First-principles data

* Sr2AgAl [P4/mmm]: LDA volume 27.6 Å³ per atom
* orthorhombic Sn3SiCGe3 [Amm2]: PBEsol longitudinal speed of sound in a polycrystal 4.275 km/s, transverse speed of sound in a polycrystal 2.239 km/s, elastic Debye temperature 260.3 K
* orthorhombic Fe5Pt [Cmmm]: TM density of states within about 0.2 eV of the Fermi level 0.569 states/eV per atom, spin polarisation near the Fermi level -44.31 %, largest spin moment on one atom 2.673 μB
* CaTa2O6 [C2/m]: r2SCAN static dielectric constant 12.8; vs experimental value: CaTa2O6 (phase not stated): static permittivity = 21.2 (ceramic, microwave frequency)
* KRhF6 [R-3], at 10 GPa: LDA magnetic moment 0.25 μB per atom
* Y2TaNbSi2 [P-4m2]: PBEsol+DMFT largest lasting moment of a d shell in the paramagnet 0.122 μB, largest instantaneous moment of a d shell 1.712 μB, mass enhancement of the quasiparticles 1.015
* orthorhombic Sc3NiCu2 [Cmmm], at p = 4 GPa: CHGNet 0.3.0 (machine-learned potential) volume 16.0 Å³ per atom
* triclinic MgCd3Hg2Se2Te4 [P1]: LDA volume 31.4 Å³ per atom
* Y3As2Bi [P-3m1], +0.8% biaxial strain in the (0001) plane: PET-OMat-S (machine-learned potential) lowest optical phonon at the zone centre (negative if imaginary) 77.33 cm⁻¹
* Ni2SiO4 [Fd-3m], +1.6% biaxial strain in the (110) plane: rigid-ion Morse (force field) lowest optical phonon at the zone centre (negative if imaginary) 143.2 cm⁻¹
* cubic TiPdCuGa [F-43m]: MACE-MPA-0 (machine-learned potential) shear modulus (Hill average) 22.91 GPa, Young's modulus (Hill average) 64.96 GPa, elastic constant C11 133.3 GPa, elastic constant C12 131.6 GPa, elastic constant C44 72.35 GPa, Poisson's ratio (Hill average) 0.418
* cubic NbW [Pm-3m]: r2SCAN density 13.65 g/cm³, mean distance to the nearest neighbour 2.796 Å, lattice constant a 3.229 Å, shortest distance from W to another atom 2.796 Å
* monoclinic Be4SiC3N8 [C2]: PBEsol (remark: doubtful: the cell and its end members may not have kept one structure) energy of mixing from BeCN2 and BeSiN2 in the I-42d structure 222.9 meV/atom
* trigonal NaLiMgS2 [P3m1]: MS1 (remark: doubtful) hole mass (harmonic mean over directions) 1.138 m_e
* orthorhombic TiNb2C2 [Immm]: PBEsol density of states within about 0.2 eV of the Fermi level 0.476 states/eV per atom, shear modulus (Hill average) 122.1 GPa, Young's modulus (Hill average) 308.3 GPa, Poisson's ratio (Hill average) 0.262, longitudinal speed of sound in a polycrystal 7.473 km/s, transverse speed of sound in a polycrystal 4.242 km/s
* tetragonal Mo3Cu2 [I4/mmm]: PBEsol lowest optical phonon at the zone centre (negative if imaginary) 125.6 cm⁻¹